Crystal & Symmetry & System & Theory & Density of states within about 0.2 eV of the Fermi level [states/eV per atom] \\
\hline
cubic K$_2$ZrTaO$_6$ & Fm$\bar{3}$m & +2.25% biaxial strain parallel to (001), zero out-of-plane strain & TM & 0.549 \\